RPBE ΔSCF on r²SCAN+rVV10 geometries predicts that a surface Ru atom (bonded to H, O and 9 Ru; 1.1 Å below the adsorbate-free surface's top heavy atom; one of 3 alike) beside reacted HCl (split into Cl (on Ru) and H (on Ru)) on Ru(0001)-p(2×2)-O (θ = 1/4, hcp sites) (adsorbate coverage of 0.99 per nm²) (remark: other products may be lower) has a Ru 3d5/2 core-level binding energy relative to E_F (calibrated against one experimental peak) of 280.09 eV and a Ru 3d5/2 chemical shift referenced to the substrate's own Ru 3d5/2 line of 0.10 eV. r²SCAN ΔSCF on r²SCAN+rVV10 geometries predicts that a surface Ru atom (bonded to 6 Al and 4 Ru, and to Al of the adsorbate; level with the adsorbate-free surface's top heavy atom) beside reacted AlMeCl2 (split into CH3AlCl (on Ru) and Cl (on Al and Ru)) on bare RuAl(110) surface (adsorbate coverage of 1.00 per nm²) (remark: its lab check passed, but had no case like this; its calibration, in a metal, may not carry over; other products may be lower) has a Ru 3d5/2 core-level binding energy relative to E_F (calibrated against one experimental peak) of 278.67 eV.